Computed values

We ran ωB97M-V//ωB97X-D3(BJ) on the gas-phase dissociation HfCl3(NEt2)⁻ → HfCl2(NEt2) + Cl⁻ (remark: not checked against measurements) and found that its dissociation energy at 0 K is 2.40 eV.
We ran ωB97M-V//ωB97X-D3(BJ) on the gas-phase dissociation GeMe3(NHMe)⁺ → GeMe2(NHMe) + CH3⁺ (remark: not checked against measurements) and found that its dissociation energy at 0 K is 5.36 eV.
We ran ωB97M-V//ωB97X-D3(BJ) on the gas-phase dissociation RuI2⁺ → RuI + I⁺ (remark: not checked against measurements; includes a large, rough spin-orbit shift; a ground state's spin is unsure) and found that its dissociation energy at 0 K is 3.71 eV.
When the gas-phase dissociation Hf(EtCp)⁺ → Hf + EtCp⁺ is calculated with ωB97M-V//ωB97X-D3(BJ) (remark: not checked against measurements; a ground state's spin is unsure; spin-contaminated; an atom's spin-orbit lowering may be too small), the dissociation energy at 0 K is 6.25 eV.
When CO elimination from gaseous Cr(CO)6⁺ yielding Cr(CO)5⁺ is calculated with ωB97M-V//ωB97X-D3(BJ) (remark: not checked against measurements; far from the other functionals; the double hybrid and the other functionals disagree; may be wrong, to judge by measurements; a ground state's spin is unsure), the dissociation energy at 0 K is 1.34 eV.
We ran ωB97M-V//ωB97X-D3(BJ) on the gas-phase dissociation AlMe2(tBu)⁻ → AlMe(tBu) + CH3⁻ (remark: not checked against measurements; the ion is at best metastable) and found that its dissociation energy at 0 K is 3.54 eV.
When the gas-phase dissociation WF5(NHMe)⁺ → WF4(NHMe) + F⁺ is calculated with ωB97M-V//ωB97X-D3(BJ) (remark: not checked against measurements; the ion is at best metastable), the dissociation energy at 0 K is 12.14 eV.
We ran ωB97M-V//ωB97X-D3(BJ) on the gas-phase dissociation CuCl(CNMe)⁻ → Cu(CNMe)⁻ (as loosely held pieces) + Cl (CNMe: methyl isocyanide) (remark: not checked against measurements) and found that its dissociation energy at 0 K is 4.85 eV.
When the gas-phase dissociation InH(NEt2)⁻ → In(NEt2)⁻ + H is calculated with ωB97M-V//ωB97X-D3(BJ) (remark: not checked against measurements), the dissociation energy at 0 K is 2.67 eV.
When the gas-phase dissociation norbornadiene⁺ → C7H7 (SMILES C1=CC2C=C[C]1C2) + H⁺ (parent molecule: bicyclo[2.2.1]hepta-2,5-diene) is calculated with ωB97M-V//ωB97X-D3(BJ) (remark: not checked against measurements), the dissociation energy at 0 K is 9.97 eV.
When the gas-phase dissociation MgH(OEt)⁻ → MgH⁻ + OEt is calculated with ωB97M-V//ωB97X-D3(BJ) (remark: not checked against measurements; a structure keeps a stray imaginary mode), the dissociation energy at 0 K is 3.39 eV.
We ran ωB97M-V//ωB97X-D3(BJ) on the gas-phase reaction GeFBr3⁻ → GeBr3⁻ + F (remark: not checked against measurements) and found that its dissociation energy at 0 K is 3.28 eV.
We ran ωB97M-V//ωB97X-D3(BJ) on the dissociation of gaseous Hf(NCO)2⁻ into Hf(NCO)⁻ and NCO (remark: not checked against measurements) and found that its dissociation energy at 0 K is 6.17 eV.
We ran ωB97M-V//ωB97X-D3(BJ) on the gas-phase dissociation InMeI⁻ → InMe + I⁻ (remark: not checked against measurements) and found that its dissociation energy at 0 K is 0.92 eV.
We ran ωB97M-V//ωB97X-D3(BJ) on the gas-phase dissociation ZrCl3(OMe)⁻ → ZrCl3 + OCH3⁻ (remark: not checked against measurements) and found that its dissociation energy at 0 K is 4.52 eV.
When the gas-phase dissociation AlMe(NH2)⁺ → Al(NH2)⁺ + CH3 is calculated with ωB97M-V//ωB97X-D3(BJ) (remark: not checked against measurements), the dissociation energy at 0 K is 3.78 eV.